{"formula": "K3Mg2HgF9", "sg": "P-3m1", "xc": "r2SCAN meta-GGA", "absolute value of the nuclear quadrupole coupling constant of mercury [MHz]": 64.7, "position of the highest-frequency peak in the mercury NQR spectrum [MHz]": 32.4}
{"formula": "MgAuGa₂", "sg": "No. 63", "xc": "r2SCAN meta-GGA", "absolute value of the nuclear quadrupole coupling constant of gold [MHz]": 59.6, "position of the highest-frequency peak in the gold NQR spectrum [MHz]": 29.9}